## chalcopyrite silver aluminum disulfide
PET-MAD-S 1.6 (machine-learned potential) results
formation energy: -0.93 eV atom⁻¹

## Y₆AlN₇ (space group C2/m)
PBE results
formation energy: -1.48 eV atom⁻¹